DFT results

Crystal; Case; Functional; Remark; Result
bilayer of α-In2Se3-type Ga2Te3 (fourfold side down) sliding from AbBcA BaAcB to AbBcA CbBaC stacking; stacking listed bottom to top, anions in uppercase; DFT (LDA); "not checked against measurements; rough, as the gap is nearly or fully closed; a layer's own planes slip at some shifts, so it may keep its form only by symmetry"; "electrostatic potential step change (top − bottom, in vacuum) -4.1 mV; switchable 2D polarisation (half the magnitude of the change in vertical dipole per unit area) 0.018 pC/m"
Si; Au–Bi complex (AuSi–BiSi), total magnetic moment 3 μB for q = +1 and 2 μB for q = 0, metastable configuration at q = 0; HISS; "the spin is unsure; such barriers missed their lab check, and real ones can be far lower"; "Marcus electron-capture barrier, q = +1 2.21 eV; Marcus hole-capture barrier, q = 0 0.19 eV"